Relaxed structures from a DFT study of a Si vacancy near the interface of SiO2 on Si(111)

They can include metastable forms and reference structures, such as a clean host or a free molecule. Learned potentials proposed many of the starting structures, and made any amorphous part.

A periodic cell (H6O85Si181, charge -4), relaxed in r2SCAN:
272
Lattice="11.5491 0 0 0 13.3358 0 -0.2515 0.7446 30.4363" pbc="T T T"
Si 9.521 3.644 0.576
Si 7.59 0.218 0.665
Si 11.414 0.306 0.712
Si 1.935 3.476 0.749
Si 0.012 6.923 0.747
Si 1.823 10.304 0.734
Si 9.562 10.276 0.684
Si 5.582 10.354 0.71
Si 3.759 0.414 0.799
Si 5.646 3.623 0.828
Si 3.732 6.959 0.752
Si 7.597 6.88 0.862
Si 7.623 2.482 1.398
Si 11.44 2.531 1.449
Si 7.568 9.192 1.368
Si 1.829 12.548 1.447
Si 1.879 5.738 1.497
Si 9.591 5.828 1.488
Si 3.727 9.178 1.53
Si 11.47 9.157 1.501
Si 5.653 12.545 1.515
Si 9.522 12.489 1.487
Si 5.641 5.841 1.589
Si 3.797 2.523 1.765
Si 7.633 2.494 3.791
Si 11.459 2.519 3.831
Si 9.574 5.829 3.848
Si 7.603 9.187 3.773
Si 1.836 12.524 3.823
Si 9.537 12.502 3.843
Si 1.861 5.796 3.862
Si 5.674 5.845 3.923
Si 3.759 9.176 3.876
Si 11.464 9.163 3.854
Si 5.681 12.523 3.869
Si 3.778 2.511 4.056
Si 9.549 1.389 4.609
Si 7.637 4.716 4.597
Si 1.843 8.032 4.614
Si 5.703 8.079 4.63
Si 9.527 8.065 4.599
Si 3.758 11.406 4.628
Si 7.616 11.391 4.615
Si 11.473 11.392 4.609
Si 1.817 1.383 4.661
Si 5.739 1.388 4.671
Si 3.775 4.74 4.731
Si 11.482 4.718 4.65
Si 1.833 1.381 7.02
Si 5.729 1.386 7.019
Si 9.554 1.39 6.976
Si 7.641 4.724 6.961
Si 11.484 4.723 7.003
Si 1.854 8.043 6.971
Si 5.714 8.075 6.988
Si 9.546 8.06 6.974
Si 3.776 11.4 6.989
Si 7.634 11.397 6.985
Si 11.477 11.391 6.97
Si 3.783 4.736 7.06
Si 1.851 10.269 7.741
Si 3.784 0.283 7.784
Si 7.647 0.278 7.799
Si 11.461 0.263 7.788
Si 1.852 3.608 7.792
Si 5.731 3.613 7.769
Si 9.556 3.609 7.76
Si 7.628 6.942 7.768
Si 11.479 6.95 7.768
Si 3.789 6.964 7.782
Si 5.711 10.293 7.77
Si 9.559 10.281 7.768
Si -0.079 0.264 10.149
Si 1.863 3.613 10.143
Si 5.75 3.616 10.117
Si 9.564 3.622 10.113
Si -0.052 6.949 10.134
Si 3.802 6.946 10.132
Si 7.638 6.941 10.136
Si 1.863 10.259 10.094
Si 5.729 10.285 10.128
Si 9.573 10.285 10.137
Si 3.795 0.283 10.153
Si 7.649 0.302 10.167
Si -0.075 2.499 10.905
Si 3.815 2.532 10.898
Si 1.879 5.837 10.929
Si 5.711 5.816 10.93
Si 9.57 5.837 10.91
Si -0.053 9.168 10.933
Si 3.794 9.17 10.889
Si 7.652 9.17 10.923
Si 1.859 12.472 10.887
Si 5.729 12.501 10.932
Si 7.662 2.535 10.975
Si 9.544 12.501 10.97
Si 3.805 9.162 13.233
Si 1.85 12.462 13.239
Si -0.073 2.513 13.255
Si 3.833 2.56 13.251
Si 1.894 5.83 13.298
Si 5.732 5.806 13.289
Si 9.549 5.848 13.26
Si 7.669 9.146 13.285
Si -0.062 9.162 13.302
Si 5.736 12.504 13.296
Si 9.517 12.524 13.345
Si 7.675 2.633 13.358
Si 1.898 1.386 13.861
Si 5.753 1.429 14.006
Si -0.062 4.74 14.034
Si 5.715 8.038 13.998
Si 3.793 11.369 14.025
Si 9.558 1.437 14.136
Si 9.584 8.036 14.121
Si 1.896 8.061 14.065
Si -0.104 11.395 14.075
Si 3.796 4.743 14.21
Si 7.616 11.344 14.163
Si 7.66 4.864 14.274
Si 1.929 1.305 16.15
Si 5.746 1.456 16.335
Si 5.924 7.677 16.288
Si -0.082 4.737 16.384
Si 1.942 8.052 16.43
Si 3.841 11.264 16.373
Si 11.352 11.357 16.437
Si 9.535 1.569 16.522
Si 9.391 7.745 16.462
Si 7.593 11.275 16.575
Si 3.736 4.683 16.671
Si 7.431 5.507 16.774
Si 3.862 13.55 17.016
Si 1.75 3.437 17.137
Si -0.026 6.983 17.12
Si 1.801 10.306 17.081
Si 7.616 13.626 17.134
Si -0.004 13.665 17.055
Si 5.84 3.691 17.179
Si 5.68 9.924 17.203
Si 9.496 9.998 17.233
Si 9.412 3.968 17.272
Si 3.913 7.007 17.277
O 7.004 5.99 18.441
H 3.823 13.59 18.498
O 0.48 0.465 18.656
O 1.494 3.002 18.744
O 1.667 10.364 18.729
O 7.417 0.471 18.779
O 6.106 3.584 18.853
O 9.797 3.974 18.921
O 4.186 7.374 18.914
O 5.331 9.76 18.852
O 9.544 9.858 18.915
Si 1.161 1.638 19.534
Si 0.13 6.865 19.456
Si 6.593 4.944 19.61
Si 4.578 8.676 19.814
H 1.149 5.868 19.869
O 10.226 6.348 20.092
O 0.62 8.313 20.109
Si 1.65 9.574 20.122
O 8.012 11.627 20.084
Si 8.024 13.235 20.132
Si 9.531 4.87 20.242
O 2.506 1.08 20.257
Si 8.935 10.323 20.322
O 9.519 13.786 20.363
O 7.931 4.82 20.539
O 3.182 9.184 20.476
O 5.348 5.301 20.634
O 0.123 1.91 20.749
O 5.547 8.463 21.137
O 8.021 9.216 21.073
O 1.182 10.652 21.244
Si 10.626 0.894 21.437
O 10.106 10.681 21.368
O 7.174 13.72 21.394
O 4.751 1.372 21.534
O 10.195 4.228 21.569
Si 3.151 1.451 21.673
Si 6.725 9.143 22.032
Si -0.094 11.279 21.988
O -0.166 12.895 21.95
O 2.715 2.949 22.131
Si 5.204 5.475 22.227
Si 6.017 0.847 22.371
O 10.001 1.794 22.648
O 1.405 6.787 22.566
O 6.322 10.617 22.592
O 6.631 6.08 22.67
O 3.949 6.404 22.723
O 2.641 13.762 22.837
Si 10.444 3.352 22.879
H 0.607 7.192 22.907
O 5.122 4.081 23.058
O 0.432 3.386 23.303
O 5.547 12.965 23.302
O 6.601 1.978 23.356
Si 2.004 3.37 23.529
O 7.091 8.397 23.453
O -0.004 10.833 23.535
Si 2.569 6.322 23.59
Si 6.039 11.552 23.872
Si 7.003 6.88 24.001
Si 5.993 3.247 24.125
O 9.704 4.008 24.15
O 2.463 4.793 24.078
Si 2.286 0.692 24.401
O 8.403 6.317 24.625
O 2.389 2.279 24.661
O 0.764 13.602 24.685
O 7.222 4.033 24.789
O 4.825 11.014 24.792
O 7.328 11.756 24.849
Si 0.714 10.576 24.943
O 2.298 10.869 24.926
H 9.871 13.09 24.868
O 2.381 7.141 24.993
Si 8.632 4.754 25.065
O 5.779 6.612 25.056
O 0.584 9.014 25.282
O 3.324 13.224 25.344
O 5.028 2.822 25.351
Si 3.552 11.636 25.573
Si 11.114 13.063 25.634
O 0.016 11.544 26.036
Si 1.481 7.933 26.082
Si 7.535 11.992 26.445
O 9.063 4.669 26.62
Si 5.725 6.255 26.643
O 7.514 13.56 26.825
Si 5.066 3.233 26.918
O 8.94 11.318 26.889
O 10.945 13.968 26.947
O 5.781 4.687 27.012
O 0.352 7.141 26.962
O 7.043 6.996 27.164
O 2.492 8.597 27.16
O 3.756 11.42 27.164
O 4.361 6.79 27.29
O 6.355 11.277 27.255
O 3.604 3.309 27.57
O 5.885 2.108 27.722
O 8.447 2.436 27.797
O 10.903 3.158 27.782
O 10.626 9.387 27.777
O 1.541 1.787 27.924
Si 9.393 3.727 27.903
Si 7.285 1.353 27.968
Si 3.765 8.088 28.031
O 4.913 9.221 28.004
Si 5.018 10.832 28.009
Si -0.058 1.669 28.053
O 9.472 7.063 28.083
Si 10.911 7.802 28.081
Si 9.301 10.282 28.084
O 8.058 9.241 28.185
Si 7.968 7.63 28.294
Si 2.667 2.648 28.708
O 9.202 4.455 29.333
O 7.307 0.729 29.446
O 11.047 1.099 29.489
O 0.012 7.64 29.536
O 3.358 7.721 29.529
O 9.439 11.103 29.457
O 5.054 11.353 29.518
O 3.495 1.592 29.619
O 1.968 3.838 29.572
O 7.27 7.261 29.678
H 1.581 11.009 29.674
H 5.222 4.389 29.78

A periodic cell (H6O85Si181, charge -3, net moment 1 μB), relaxed in r2SCAN:
272
Lattice="11.5491 0 0 0 13.3358 0 -0.2515 0.7446 30.4363" pbc="T T T"
Si 9.531 3.64 0.565
Si 7.6 0.214 0.653
Si 11.425 0.302 0.701
Si 1.946 3.471 0.741
Si 0.021 6.918 0.736
Si 3.741 6.953 0.741
Si 1.837 10.298 0.726
Si 9.573 10.275 0.673
Si 5.591 10.35 0.696
Si 3.769 0.409 0.789
Si 5.659 3.619 0.819
Si 7.606 6.874 0.852
Si 7.634 2.478 1.392
Si 11.449 2.527 1.444
Si 7.578 9.188 1.358
Si 1.838 12.543 1.441
Si 1.887 5.735 1.492
Si 9.6 5.824 1.485
Si 3.738 9.172 1.525
Si 11.479 9.154 1.492
Si 5.662 12.541 1.508
Si 9.531 12.487 1.481
Si 5.649 5.837 1.582
Si 3.808 2.519 1.758
Si 7.64 2.493 3.787
Si 11.465 2.518 3.826
Si 9.58 5.827 3.844
Si 7.61 9.186 3.765
Si 11.47 9.163 3.846
Si 1.842 12.523 3.817
Si 9.543 12.502 3.837
Si 1.867 5.795 3.858
Si 5.679 5.844 3.917
Si 3.766 9.175 3.871
Si 5.688 12.522 3.863
Si 3.786 2.511 4.049
Si 9.552 1.39 4.612
Si 7.639 4.717 4.598
Si 1.847 8.034 4.615
Si 5.708 8.08 4.632
Si 9.532 8.065 4.6
Si 3.761 11.407 4.63
Si 7.619 11.391 4.615
Si 11.476 11.393 4.61
Si 1.822 1.385 4.662
Si 5.742 1.388 4.674
Si 3.777 4.741 4.732
Si 11.485 4.717 4.653
Si 1.834 1.385 7.021
Si 5.731 1.389 7.022
Si 9.554 1.394 6.979
Si 7.641 4.728 6.963
Si 11.484 4.727 7.005
Si 1.855 8.049 6.973
Si 5.714 8.077 6.99
Si 9.546 8.065 6.976
Si 3.776 11.404 6.991
Si 7.634 11.399 6.986
Si 11.477 11.395 6.972
Si 3.783 4.738 7.061
Si 1.85 10.275 7.747
Si 3.783 0.287 7.791
Si 7.646 0.281 7.806
Si 11.46 0.269 7.794
Si 1.85 3.613 7.8
Si 5.73 3.617 7.776
Si 9.553 3.614 7.766
Si 7.628 6.947 7.776
Si 3.786 6.968 7.789
Si 11.478 6.955 7.775
Si 5.709 10.296 7.776
Si 9.558 10.286 7.775
Si 5.743 3.623 10.124
Si 9.557 3.628 10.12
Si 7.632 6.949 10.143
Si -0.059 6.957 10.141
Si 3.796 6.953 10.139
Si 1.857 10.267 10.1
Si 5.723 10.291 10.134
Si 9.566 10.292 10.144
Si 3.789 0.29 10.16
Si 7.644 0.308 10.173
Si 11.464 0.271 10.156
Si 1.857 3.62 10.15
Si -0.083 2.507 10.913
Si 3.807 2.539 10.907
Si 1.872 5.844 10.938
Si 5.704 5.823 10.939
Si 9.562 5.845 10.918
Si -0.06 9.176 10.942
Si 3.786 9.178 10.898
Si 7.645 9.178 10.931
Si 1.852 12.48 10.896
Si 5.722 12.508 10.941
Si 7.654 2.541 10.983
Si 9.537 12.508 10.979
Si 3.796 9.169 13.242
Si 1.842 12.47 13.248
Si -0.083 2.521 13.262
Si 3.824 2.567 13.258
Si 1.885 5.837 13.306
Si 5.723 5.812 13.297
Si 9.54 5.854 13.267
Si -0.071 9.169 13.31
Si 7.66 9.154 13.293
Si 5.728 12.51 13.304
Si 7.665 2.639 13.365
Si 9.508 12.532 13.354
Si 1.888 1.394 13.866
Si 5.744 1.436 14.012
Si -0.072 4.748 14.04
Si 5.706 8.044 14.004
Si 3.784 11.377 14.033
Si 9.548 1.445 14.144
Si 9.574 8.043 14.126
Si 1.887 8.069 14.072
Si -0.113 11.402 14.084
Si 3.786 4.75 14.218
Si 7.607 11.351 14.172
Si 7.65 4.869 14.281
Si 1.918 1.312 16.155
Si 5.737 1.463 16.34
Si 5.914 7.681 16.294
Si -0.091 4.746 16.39
Si 1.932 8.059 16.436
Si 3.833 11.27 16.38
Si 11.343 11.364 16.446
Si 9.525 1.576 16.529
Si 9.381 7.751 16.465
Si 7.585 11.281 16.583
Si 3.725 4.688 16.678
Si 7.422 5.515 16.783
Si 3.852 13.557 17.019
Si 1.74 3.444 17.143
Si -0.035 6.991 17.126
Si 1.792 10.313 17.088
Si 7.607 13.633 17.14
Si -0.013 13.672 17.061
Si 5.832 3.698 17.182
Si 5.674 9.928 17.211
Si 9.488 10.002 17.238
Si 9.404 3.977 17.276
Si 3.902 7.011 17.283
O 6.994 5.997 18.443
H 3.812 13.6 18.501
O 0.476 0.471 18.657
O 1.483 3.008 18.746
O 1.662 10.367 18.733
O 7.408 0.476 18.782
O 6.102 3.588 18.852
O 9.791 3.983 18.921
O 4.177 7.379 18.916
O 5.324 9.763 18.855
O 9.539 9.853 18.914
Si 1.156 1.643 19.539
Si 0.123 6.871 19.463
Si 6.588 4.948 19.613
Si 4.571 8.679 19.82
H 1.143 5.871 19.866
O 10.219 6.354 20.094
O 0.614 8.318 20.113
Si 1.645 9.578 20.129
O 8.014 11.629 20.074
Si 8.021 13.236 20.133
Si 9.527 4.876 20.246
O 2.505 1.087 20.254
Si 8.932 10.324 20.323
O 9.516 13.792 20.36
O 7.927 4.823 20.539
O 3.177 9.187 20.481
O 5.343 5.303 20.634
O 0.12 1.912 20.753
O 5.543 8.462 21.138
O 8.016 9.218 21.072
O 1.179 10.658 21.248
Si 10.619 0.896 21.44
O 10.105 10.68 21.365
O 7.171 13.714 21.396
O 4.751 1.373 21.531
O 10.195 4.233 21.569
Si 3.152 1.454 21.672
Si 6.721 9.144 22.032
Si -0.099 11.281 21.991
O -0.174 12.897 21.953
O 2.716 2.953 22.13
Si 5.202 5.476 22.228
Si 6.015 0.846 22.37
O 9.993 1.798 22.648
O 1.404 6.788 22.562
O 6.316 10.618 22.589
O 6.63 6.08 22.667
O 3.947 6.407 22.721
O 2.64 13.765 22.835
Si 10.444 3.354 22.877
H 0.591 7.165 22.903
O 5.121 4.083 23.059
O 0.432 3.383 23.302
O 5.543 12.967 23.305
O 6.603 1.978 23.353
Si 2.004 3.371 23.528
O 7.088 8.399 23.453
O -0.011 10.834 23.538
Si 2.567 6.323 23.586
Si 6.036 11.552 23.869
Si 7.003 6.882 23.998
Si 5.996 3.247 24.121
O 9.708 4.014 24.148
O 2.46 4.795 24.078
Si 2.286 0.694 24.398
O 8.402 6.32 24.627
O 2.391 2.281 24.661
O 0.763 13.605 24.682
O 7.224 4.034 24.787
O 4.826 11.015 24.794
O 7.329 11.754 24.844
Si 0.712 10.576 24.942
O 2.296 10.867 24.924
H 9.869 13.089 24.866
O 2.382 7.144 24.988
Si 8.633 4.756 25.061
O 5.779 6.611 25.052
O 0.58 9.015 25.287
O 3.321 13.223 25.343
O 5.035 2.819 25.35
Si 3.55 11.636 25.568
Si 11.115 13.062 25.628
O 0.017 11.546 26.037
Si 1.482 7.933 26.076
Si 7.537 11.987 26.437
O 9.064 4.666 26.618
Si 5.729 6.254 26.637
O 7.522 13.556 26.822
Si 5.077 3.233 26.913
O 8.941 11.31 26.884
O 10.946 13.968 26.944
O 5.791 4.688 27.015
O 0.357 7.136 26.958
O 7.043 7.003 27.159
O 2.491 8.594 27.16
O 3.756 11.418 27.162
O 4.365 6.786 27.289
O 6.36 11.275 27.254
O 3.616 3.309 27.57
O 5.896 2.11 27.723
O 8.46 2.428 27.807
O 10.913 3.159 27.784
O 10.632 9.382 27.779
O 1.548 1.782 27.92
Si 9.402 3.724 27.895
Si 7.294 1.349 27.961
Si -0.051 1.668 28.043
Si 3.767 8.085 28.023
O 4.913 9.219 28.009
Si 5.019 10.83 28
O 9.476 7.059 28.081
Si 10.916 7.796 28.073
Si 9.307 10.279 28.079
O 8.065 9.239 28.203
Si 7.973 7.628 28.289
Si 2.676 2.643 28.697
O 9.213 4.454 29.33
O 7.313 0.72 29.442
O 11.059 1.097 29.484
O 0.017 7.63 29.531
O 3.362 7.715 29.525
O 9.453 11.106 29.451
O 5.059 11.353 29.512
O 3.504 1.587 29.614
O 1.978 3.83 29.57
O 7.279 7.246 29.675
H 1.599 11.001 29.667
H 5.237 4.383 29.772

A periodic cell (H6O85Si181, charge -1, net moment 1 μB), relaxed in r2SCAN:
272
Lattice="11.5491 0 0 0 13.3358 0 -0.2515 0.7446 30.4363" pbc="T T T"
Si 7.589 0.187 0.647
Si 9.522 3.617 0.566
Si 11.419 0.276 0.689
Si 1.937 3.445 0.732
Si 0.015 6.889 0.705
Si 3.733 6.924 0.709
Si 9.57 10.249 0.663
Si 1.831 10.267 0.718
Si 5.584 10.32 0.692
Si 3.759 0.381 0.776
Si 5.651 3.587 0.809
Si 7.604 6.84 0.821
Si 7.57 9.154 1.34
Si 7.623 2.451 1.391
Si 11.439 2.5 1.439
Si 1.827 12.513 1.434
Si 1.877 5.712 1.475
Si 9.594 5.802 1.478
Si 3.727 9.138 1.521
Si 11.47 9.123 1.481
Si 5.649 12.512 1.505
Si 9.522 12.462 1.474
Si 5.64 5.811 1.558
Si 3.796 2.492 1.75
Si 7.586 9.15 3.749
Si 7.617 2.465 3.785
Si 11.444 2.49 3.82
Si 1.844 5.771 3.844
Si 9.56 5.801 3.835
Si 11.446 9.133 3.838
Si 1.819 12.492 3.811
Si 9.519 12.475 3.831
Si 5.657 5.817 3.897
Si 3.738 9.138 3.873
Si 5.66 12.491 3.86
Si 3.763 2.483 4.042
Si 9.525 1.365 4.618
Si 7.612 4.694 4.596
Si 1.809 8.005 4.632
Si 5.681 8.049 4.638
Si 9.502 8.037 4.601
Si 3.728 11.374 4.637
Si 7.59 11.356 4.604
Si 11.446 11.366 4.613
Si 1.795 1.358 4.664
Si 5.713 1.36 4.678
Si 3.749 4.718 4.726
Si 11.46 4.693 4.651
Si 1.8 1.358 7.024
Si 5.695 1.36 7.024
Si 9.52 1.37 6.985
Si 7.607 4.705 6.961
Si 11.45 4.702 7.003
Si 1.798 8.015 6.997
Si 5.676 8.045 7.001
Si 9.503 8.037 6.978
Si 3.733 11.371 7
Si 7.596 11.36 6.971
Si 11.438 11.37 6.976
Si 3.746 4.715 7.056
Si 7.609 0.238 7.787
Si 11.423 0.246 7.804
Si 3.745 0.259 7.797
Si 1.813 3.588 7.8
Si 5.691 3.595 7.771
Si 9.519 3.598 7.768
Si 3.737 6.943 7.798
Si 7.591 6.92 7.795
Si 11.41 6.919 7.809
Si 1.799 10.245 7.766
Si 5.668 10.267 7.781
Si 9.516 10.258 7.78
Si 7.597 0.249 10.142
Si 1.815 3.597 10.148
Si 5.698 3.603 10.115
Si 9.514 3.607 10.121
Si 3.73 6.936 10.148
Si 1.789 10.239 10.122
Si 5.67 10.269 10.14
Si 3.745 0.264 10.165
Si 11.419 0.252 10.166
Si 7.583 6.921 10.169
Si 11.388 6.908 10.19
Si 9.516 10.269 10.15
Si 3.768 2.518 10.899
Si 7.615 2.477 10.901
Si 11.423 2.492 10.915
Si 1.798 5.823 10.928
Si 5.645 5.81 10.932
Si 3.729 9.165 10.902
Si 7.594 9.159 10.938
Si 1.804 12.458 10.905
Si 9.461 5.783 11.036
Si 11.415 9.136 10.966
Si 5.674 12.482 10.951
Si 9.493 12.482 10.984
Si 7.621 2.496 13.242
Si 3.803 2.553 13.244
Si 3.734 9.167 13.245
Si 11.438 2.499 13.263
Si 1.781 5.824 13.283
Si 5.641 5.774 13.287
Si 11.397 9.124 13.342
Si 7.599 9.16 13.302
Si 1.803 12.449 13.254
Si 5.676 12.484 13.318
Si 9.372 5.726 13.444
Si 9.472 12.502 13.361
Si 1.869 1.385 13.847
Si 5.712 1.398 14.014
Si 5.654 8.029 13.964
Si 9.533 1.413 14.134
Si 11.415 4.71 14.092
Si 1.829 8.048 14.052
Si 9.458 7.979 14.148
Si 3.741 11.373 14.069
Si 11.395 11.373 14.085
Si 3.69 4.763 14.157
Si 7.563 11.356 14.205
Si 7.404 4.575 14.309
Si 1.981 1.395 16.127
Si 5.881 1.729 16.32
Si 5.697 8.092 16.278
Si 0.066 4.756 16.437
Si 1.878 8.122 16.401
Si 11.357 11.384 16.443
Si 3.785 11.486 16.427
Si 9.631 1.469 16.53
Si 9.377 7.874 16.519
Si 3.941 4.828 16.562
Si 7.558 11.392 16.627
Si 6.341 4.261 16.75
Si 3.96 0.461 17.003
Si 1.794 10.366 17.104
Si 0.105 13.667 17.059
Si 1.965 3.5 17.17
Si 7.319 6.623 17.175
Si -0.052 7.01 17.153
Si 7.617 13.731 17.166
Si 3.841 7.121 17.291
Si 9.465 10.128 17.302
Si 5.577 10.21 17.28
Si 9.712 3.722 17.351
H 3.86 0.487 18.482
O 6.457 4.071 18.45
O 0.572 0.486 18.647
O 1.654 3.004 18.742
O 1.625 10.299 18.74
O 7.41 0.561 18.804
O 6.966 6.628 18.823
O 4.117 7.476 18.919
O 5.279 9.877 18.899
O 9.908 3.861 18.999
O 9.576 9.914 18.955
Si 1.245 1.656 19.546
Si 0.205 6.847 19.466
Si 6.679 5.21 19.592
H 1.245 5.836 19.785
Si 4.573 8.748 19.849
O 8.011 11.679 20.038
O 10.315 6.303 20.055
Si 8.046 13.288 20.138
O 0.732 8.235 20.223
Si 1.661 9.59 20.172
O 2.548 1.061 20.298
Si 9.616 4.842 20.267
O 9.556 13.817 20.326
Si 8.927 10.387 20.357
O 8.015 4.912 20.458
O 3.196 9.254 20.549
O 5.389 5.236 20.605
O 0.154 1.956 20.702
O 5.562 8.474 21.128
O 8.019 9.257 21.063
O 1.144 10.663 21.253
Si 10.663 0.933 21.406
O 10.076 10.764 21.409
O 7.225 13.746 21.422
O 4.793 1.378 21.55
O 10.21 4.25 21.629
Si 3.194 1.445 21.715
H 1.373 7.263 21.881
O -0.117 12.943 21.918
Si 6.736 9.148 22.041
Si -0.103 11.33 22.017
O 2.742 2.943 22.156
Si 5.224 5.449 22.208
Si 6.053 0.849 22.397
O 10.028 1.805 22.624
O 6.651 6.067 22.632
O 1.319 6.646 22.617
O 6.32 10.612 22.601
O 3.965 6.387 22.675
Si 10.475 3.349 22.923
O 2.688 13.756 22.875
O 5.145 4.066 23.048
O 0.463 3.367 23.327
O 5.574 12.962 23.311
O 6.635 1.973 23.386
O 7.108 8.378 23.439
Si 2.034 3.368 23.559
Si 2.582 6.304 23.559
O -0.004 10.897 23.558
Si 6.048 11.546 23.885
Si 7.026 6.857 23.977
Si 6.011 3.246 24.132
O 2.495 4.793 24.101
O 9.727 3.966 24.201
Si 2.311 0.695 24.434
O 8.423 6.302 24.611
O 2.42 2.281 24.692
O 0.782 13.616 24.697
O 7.232 4.041 24.795
O 4.835 11.016 24.807
O 2.421 7.172 24.938
O 2.306 10.883 24.922
O 7.342 11.734 24.856
H 9.886 13.082 24.852
O 5.796 6.579 25.024
Si 0.721 10.593 24.956
Si 8.647 4.748 25.075
O 0.587 9.033 25.282
O 5.041 2.826 25.354
O 3.34 13.227 25.386
Si 3.559 11.634 25.584
Si 11.123 13.067 25.627
Si 1.496 7.931 26.029
O 0.032 11.559 26.059
Si 7.546 11.97 26.447
O 9.052 4.659 26.639
Si 5.739 6.245 26.614
O 7.527 13.541 26.828
Si 5.088 3.233 26.918
O 0.378 7.127 26.924
O 8.952 11.296 26.892
O 10.927 13.98 26.936
O 5.805 4.685 27.025
O 7.046 7.014 27.132
O 2.501 8.583 27.132
O 3.761 11.396 27.175
O 4.372 6.775 27.262
O 6.372 11.256 27.271
O 3.626 3.304 27.58
O 5.905 2.106 27.727
O 8.472 2.408 27.836
O 10.917 3.161 27.81
O 10.649 9.368 27.777
O 1.548 1.769 27.911
Si 9.4 3.714 27.905
Si 7.295 1.335 27.961
Si -0.053 1.663 28.037
O 9.489 7.043 28.047
Si 10.932 7.776 28.036
Si 3.767 8.068 27.996
O 4.919 9.197 28.024
Si 5.026 10.806 28.001
Si 9.324 10.261 28.076
O 8.083 9.223 28.227
Si 7.988 7.61 28.265
Si 2.677 2.625 28.685
O 9.204 4.446 29.341
O 7.298 14.032 29.444
O 11.067 1.076 29.48
O 0.016 7.595 29.508
O 3.353 7.685 29.501
O 9.472 11.091 29.453
O 5.055 11.331 29.519
O 3.497 1.565 29.609
O 1.974 3.805 29.571
O 7.299 7.201 29.653
H 1.597 10.967 29.661
H 5.232 4.342 29.764
